Calculations on Na substituting for Ca in Ca2Ir3O8 [R-3m] (1 in 4) with SG4 yield a substitution energy of 3.2 eV.
Calculations on Se substituting for O (site 2 of 3) in GeO2 [Ama2] (1 in 24) with DFT (PBEsol) yield a substitution energy of 2.6 eV.
With HSE06 hybrid DFT, we obtain for Co substituting for Ru in Nb6RuAu [Pm-3] (1 in 4) a substitution energy of 2.0 eV.
With HSE06 hybrid DFT, we obtain for the Pt_Ag defect in rubidium silver bromide (Rb2AgBr3) [Pnma] (substituted fraction x = 1/8) (remark: doubtful: it includes the strain energy of another functional's geometry) a substitution energy of 2.3 eV.
Calculations on the Te_P defect in NiAs-type aluminum phosphide [P63/mmc] (substituted fraction x = 1/18) with vdW-DF-C09 (remark: doubtful: it includes the strain energy of another functional's geometry) yield a substitution energy of 0.4 eV.
With MACE-MPA-0 (machine-learned potential), we obtain for In substituting for Ag (10-fold site) in Ba5Ag3 [Fmmm] (1 in 12) a substitution energy of -0.5 eV.
Calculations on the Si_Ga defect in SC16 gallium arsenide [Pa-3] (substituted fraction x = 1/32) with DFT (PBEsol) (remark: doubtful) yield a substitution energy of 0.7 eV.
Calculations on the Ga_Zn defect (site 2 of 3) in ordered SrZn2In0.5Al1.5 [C222] (substituted fraction x = 1/12) with r2SCAN+D4 yield a substitution energy of -0.4 eV.